Computed values

We ran harmonic transition-state theory on r2SCAN+rVV10//rev-vdW-DF2 on the reaction Ru(chd)* → Ru* + chd* on Ru(0001) precovered with 1.9 C6H6 per nm² (1.59 nm² cell, chd: 1,3-cyclohexadiene) (remark: the same calculation in rev-vdW-DF2 missed its lab check on clean surfaces' barriers; the saddle is mainly another motion than the bond's breaking) and found that its log₁₀ of the forward rate constant kf (s⁻¹) at 200 °C is -12.7, its log₁₀ of the forward rate constant kf (s⁻¹) at 300 °C is -8.4, its log₁₀ of the forward rate constant kf (s⁻¹) at 400 °C is -5.4 and its lg(k_rev/s⁻¹) at 300 °C, site-normalised, unit coverages is -4.5.

We ran harmonic transition-state theory on optB88-vdW//rev-vdW-DF2 on the dissociation of adsorbed HCOOH into adsorbed COOH and H on O-precovered Mo(110) (10.7 O atoms per nm²) (slab cell with a surface area of 1.12 nm²) (remark: the same calculation in rev-vdW-DF2 missed its lab check on clean surfaces' barriers; the layer rearranges into a lower form than its reference; the layer has a lower arrangement that the search missed; the barrier may be far too high, as the path may not begin at the reactant's lowest pose; counts from the reactant's rearranged layer; the top may be too high, as its layer is in a higher form than the reactant's) and found that its log₁₀ of the forward rate constant kf (s⁻¹) at 200 °C is 4.7, its log₁₀ of the forward rate constant kf (s⁻¹) at 300 °C is 6.1, its log₁₀ of the forward rate constant kf (s⁻¹) at 400 °C is 7.0 and its lg(k_rev/s⁻¹) at 300 °C, site-normalised, unit coverages is 0.7.